* ZrTaAlC (space group P6̄m2): DFT (PBEsol) cell length a 3.159 Å, cell length c 14.23 Å
* LiAgTa₂O₆ (space group R3): DFT (PBEsol) cell length a 5.344 Å, cell length c 13.85 Å
* Ga₃SbAs₂ (space group P3m1), germanium substituting for antimony (Ge_Sb) (site 1 of 2), 25% Ge: DFT (PBEsol) cell length a 4.072 Å, cell length c 20.19 Å, ⟨dNN⟩ (dopant site, 4-fold coordination) 2.499 Å, relative change in mean atomic volume -1.821 %
* antiperovskite Ca3NBi (space group Pm-3m), Sn substituting for Bi, 25% Sn: DFT (PBEsol) cell length a 4.850 Å, ⟨dNN⟩ (dopant site, 12-fold coordination) 3.409 Å, relative change in mean atomic volume -0.209 %